First-principles data

HSE06-D3//r2SCAN+rVV10 run on Si(NMe2)4 adsorbed on α-cristobalite SiO2(101) with 4.9 single silanols per nm², coverage 0.61 per nm², intact (remark: the same calculation in r2SCAN+rVV10 missed its lab check) finished: adsorption energy (negative if bound) = -0.99 eV